NbBSe (R-3m), two-dimensional crystal, thickness of 2 layers by r2SCAN+D3(BJ) -> density of states within about 0.2 eV of the Fermi energy 0.216 states/eV per atom
Mg₂HgZnS₄ (I-42m), (100) facet, 11.3-Å-thick slab by hybrid DFT (HSE06) -> calculated E_g (direct) 3.008 eV
Ti4Zn2Al3Ga3 (Cm) by PET-OMAD-S (machine-learned potential) -> formation energy per atom -0.44 eV per atom
Nb3WV2C6 (Pm), Ta substituting for Nb (site 3 of 3), 1 in 6 by rMS-RPBEl -> density of states within about 0.4 eV of the Fermi energy 0.423 states/eV per atom
Mn₃Co₄Pt (P-4m2), Ir_Co center (site 2 of 3), on 1 of 16 sublattice sites by PBEsol+DMFT -> highest long-lived on-site d-electron moment in the paramagnetic (PM) phase 2.995 μ_B, largest instantaneous d-shell magnetic moment 3.312 μ_B
Nb₂MoCN₂ (P3m1), neutral V_Mo center, simulation box of 24 atoms by hybrid DFT (HSE06) -> density of states within about 0.4 eV of the Fermi energy 0.286 states/eV per atom
IrNi₆Cu (Fmmm) by BEEF-vdW -> density of states within about 0.4 eV of the Fermi energy 1.434 states/eV per atom, spin polarisation near the Fermi level -40.73 %, highest spin moment of any atom 0.604 μ_B
ZrTe₂ (P6₃mc), Y_Zr center, dopant: Y, 25% by rVV10 -> density of states within about 0.4 eV of the Fermi energy 0.408 states/eV per atom
Ca₂SnO₄ (Pbam), Mg_Sn center, on 1 of 4 sublattice sites by DFT (r2SCAN) -> total magnetization of the cell 2 μ_B, highest spin moment of any atom 0.437 μ_B
Sn₃Ge₃Si₈ (R3m), H_Ge center (site 3 of 3), on 1 of 9 sublattice sites by PET-OMAD-S (machine-learned potential) -> substitution energy E_sub 1.48 eV
Mg3IrZn8 (Cm) by TM -> density of states within about 0.4 eV of the Fermi energy 0.223 states/eV per atom
Ta₅W (P4/mmm), (110) facet, 9.2-Å-thick slab by hybrid DFT (HSE06) (remark: doubtful: it includes the strain energy of another functional's geometry) -> γ_surf 2.70 J/m^2
BeZn₂Se₂Te (P3m1) by DFT (PBEsol) -> calculated bandgap energy 1.34 eV
PdNiSn4 (P21/c), (010) surface, 10.4 Å film by HSE03 (remark: doubtful: the cells may differ in a second way, such as a distortion that only some of them made, so their differences needn't come from the stated change) -> E_vac − E_F 4.31 eV
Fe2Pd8Ag (C2/m), (100) surface, 13.2 Å film by hybrid DFT (HSE06) -> E_vac − E_F 4.35 eV
K₂CdSbH (P2₁/m) by HSEsol -> calculated bandgap energy 1.44 eV